Calculated properties

ZrNbRu<sub>2</sub> (P4/mmm, #123)
functional: PBEsol
electronic DOS in a window of about ±0.2 eV centered on the Fermi energy: 0.906 states/eV per atom
average v<sub>F</sub>: 3.345 10⁵ m/s
direction-averaged Drude plasma frequency: 4.959 eV
in-plane Drude plasma frequency: 4.989 eV
free-carrier plasma energy in the c direction: 4.898 eV
orientationally averaged ρλ figure of merit: 9.176 10⁻¹⁶ Ω m²

NiAuIn (Imma), +1% uniaxial strain along [010]
functional: WC
electronic DOS in a window of about ±0.2 eV centered on the Fermi energy: 0.455 states/eV per atom

HfTi<sub>3</sub>C<sub>2</sub>N<sub>2</sub> (Pmmm, #47)
functional: rev-vdW-DF2
electronic DOS in a window of about ±0.2 eV centered on the Fermi energy: 0.290 states/eV per atom

Ta<sub>3</sub>C<sub>2</sub> (R-3m, #166)
functional: rev-vdW-DF2
electronic DOS in a window of about ±0.2 eV centered on the Fermi energy: 0.287 states/eV per atom

α-ThSi2-type lanthanum disilicide (I4<sub>1</sub>/amd, #141)
functional: GAM
remark: doubtful: it relaxed to a cell whose proportions differ from the given one's by over 8%
electronic DOS in a window of about ±0.2 eV centered on the Fermi energy: 0.598 states/eV per atom

GaAl<sub>3</sub>N<sub>3</sub>As (P3m1, #156), (0001)-plane biaxial strain: -2.4%, cell clamped out of plane
functional: PBEsol
electronic DOS in a window of about ±0.2 eV centered on the Fermi energy: 0.219 states/eV per atom
average in-plane stress (tensile positive): -7.331 GPa

ZrMo<sub>2</sub>N (P4/nmm, #129)
functional: vdW-DF2
electronic DOS in a window of about ±0.2 eV centered on the Fermi energy: 0.554 states/eV per atom

Y<sub>2</sub>IrGa<sub>3</sub> (Cm, #8)
functional: WC
electronic DOS in a window of about ±0.2 eV centered on the Fermi energy: 0.561 states/eV per atom